First-principles data

We ran TASK on an N vacancy in the near-interface region of Si3N4 on polar-face Al0.25Ga0.75N (interface 1, a-Si3N4 on the metal face of Al0.25Ga0.75N(0001), 1.2 Å into the Si3N4) (remark: one site in one model; a metastable level in HSE06; the glass itself may hold the carrier; the same calculation in HSE06 missed its lab check) and found that its Et − Ev (+3/+2), Al0.25Ga0.75N is 0.81 eV.
We ran HISS on an O vacancy with added 2 H near the interface of SiO2 on the polar faces of Al0.25Ga0.75N (1.0 Å into the amorphous SiO2 from interface 1, the metal face, (0001), of Al0.25Ga0.75N against SiO2) (remark: one site in one model; the same calculation in HSE06 missed its lab check) and found that its Et − Ev (+2/0), Al0.25Ga0.75N is 2.51 eV.
We ran TASK on an H interstitial defect near the Al2O3–Al0.25Ga0.75N(0001) interface (5.0 Å into the Al0.25Ga0.75N from interface 2, the N face, (000-1), of Al0.25Ga0.75N against Al2O3, bonded to 1 N at charge +1, bonded to 2 Al + 1 Ga at charge -1) (remark: one site in one model; one charge is only metastable; the same calculation in HSE06 missed its lab check) and found that its Et − Ev (+1/0), Al0.25Ga0.75N is 4.00 eV.